amorphous InGaZnO4 of low density (5.53 g/cm³), Ga atom (bonded to 4 O at 1.80 to 1.90 Å) (the higher in coupling of 2 such), defect-free, quenched sample 1 by LAK on r²SCAN geometries (remark: such values missed their lab check; a learned potential made the glass) => quadrupole interaction constant C_Q of the ⁷¹Ga nucleus 20.8 MHz